Computed values

We ran r2SCAN on an O atom (bonded to 2 Ga and 1 Zn; 2.39 Å from the defect) at an O vacancy (charge +2; the missing O was bonded to 1 In and 2 Ga; nearest metals Ga at 1.9 Å, Ga at 2.0 Å, In at 2.4 Å, Ga at 3.3 Å and Ga at 3.5 Å) in amorphous InGaZnO4 of low density (4.75 g/cm³) (remark: not checked against measurements; a learned potential made the glass; without the cell's charged background, about 0.2 eV higher per unit of positive charge; with the core hole its sign may differ) and found that its O 1s XPS binding energy shift (initial-state approximation) referenced to the mean of all O sites in the defect-free film is 0.29 eV and its initial-state O 1s core-level binding energy shift relative to the same atom in the defect-free structure is 0.68 eV. We ran r2SCAN on an O atom (bonded to 2 In and 1 Ga; 2.55 Å from the defect) at an O vacancy holding two H (charge 0; as two H on metals; the missing O was bonded to 3 In and 1 Ga; nearest metals In at 2.2 Å, In at 2.2 Å, In at 2.2 Å, Ga at 2.3 Å and In at 3.1 Å) in a-In–Ga–Zn–O with cation ratio In:Ga:Zn = 4:1:1 (remark: not checked against measurements; a learned potential made the glass; with the core hole its sign may differ) and found that its O 1s XPS binding energy shift (initial-state approximation) referenced to the mean of all O sites in the defect-free film is -0.21 eV and its initial-state O 1s core-level binding energy shift relative to the same atom in the defect-free structure is -0.14 eV. We ran r2SCAN on an O atom (bonded to 1 In and 2 Ga; 3.57 Å from the defect) at an O vacancy (charge +2; the missing O was bonded to 2 In and 2 Zn; nearest metals In at 2.0 Å, In at 2.2 Å, Zn at 2.7 Å, Zn at 3.2 Å and Zn at 3.7 Å) in a-In–Ga–Zn–O with cation ratio In:Ga:Zn = 1:3:2 (remark: not checked against measurements; a learned potential made the glass; without the cell's charged background, about 0.2 eV higher per unit of positive charge; with the core hole its sign may differ) and found that its O 1s XPS binding energy shift (initial-state approximation) referenced to the mean of all O sites in the defect-free film is -0.13 eV and its initial-state O 1s core-level binding energy shift relative to the same atom in the defect-free structure is -0.23 eV. When an O atom (bonded to 3 Ga; 3.90 Å from the defect) at interstitial H (charge +1; as a hydroxyl; nearest metals Ga at 2.5 Å, Ga at 2.5 Å, Ga at 2.7 Å, Ga at 3.3 Å and Ga at 3.5 Å) in a-In-Ga-O (cation ratio In:Ga = 1:2) is calculated with r2SCAN (remark: not checked against measurements; a learned potential made the glass; without the cell's charged background, about 0.2 eV higher per unit of positive charge; with the core hole its sign may differ), the O 1s XPS binding energy shift (initial-state approximation) referenced to the mean of all O sites in the defect-free film is 0.35 eV and the initial-state O 1s core-level binding energy shift relative to the same atom in the defect-free structure is 0.11 eV.